- α-In2Se3-type Ga2SeTe2 monolayer ordered Te-Ga-Se-Ga-Te upward, lowest form kept from a search in a 1×1 cell, on the polar form's lattice, space group Amm2: r2SCAN+rVV10 (remark: not checked against measurements; the gap closes away from the polar form, so it's sensitive to the k-mesh; the polar form has no barrier to reversal; only roughly relaxed, and may have returned to the polar or another known form) energy relative to the polar phase -146.00 meV per 5-atom cell
- rhombohedral Bi3SbTe6 (R-3m, no. 166), As_i, ordered alloy: HSE06 (remark: a lower state may be missing; spin-orbit coupling matters here, and is left out; this method missed its lab check) (3+/+) defect level above the top of the valence band 0.43 eV, (3+/+) defect level below the bottom of the conduction band 0.29 eV, (+/-) defect level above the top of the valence band 0.44 eV, (+/-) defect level below the bottom of the conduction band 0.28 eV
- an antiparallel bilayer of CdI2-type PbBr2 sliding from AbC AcB to AbC BaC stacking, sites lettered from the bottom, anions in capitals: r2SCAN+rVV10 (remark: this method missed its lab check) FK-model width of a shear domain boundary 2.20 nm
- (101) surface of α-cristobalite SiO2 with 4.9 F/nm², ligand transfer F* + WCl6 → Cl* + WFCl5, which hands Cl to a top Si atom (originally bonded to 3 O and 1 F), surface area of 1.63 nm² per cell: transition-state theory on RPBE//r2SCAN+rVV10 (remark: r2SCAN+rVV10 missed its lab check on barriers) lg(r/s⁻¹) per free surface site at 150 °C, starting from the gas at a pressure of 1 Torr -32.1, lg(r/s⁻¹) per free surface site at 250 °C, starting from the gas at a pressure of 1 Torr -26.0, lg(r/s⁻¹) per free surface site at 350 °C, starting from the gas at a pressure of 1 Torr -21.8